Simulation summary

When butanal adsorbed on α-cristobalite SiO2(101) with 2.4 OSiMe3 and 2.4 OH per nm² (coverage 0.61 per nm², intact) is calculated with r²SCAN+rVV10 (remark: distant slab atoms move, so it may depend on the cell's size; one of several forms of this termination; at best metastable, as a reacted form is lower in r2SCAN+rVV10), the shortest H-bond distance r(H···O), surface-donated is 1.69 angstrom, the largest C-O bond length change upon adsorption is 0.015 angstrom, the largest change in d(C–C) from the free to the adsorbed molecule is 0.013 angstrom and the largest C-H bond length change upon adsorption is -0.010 angstrom.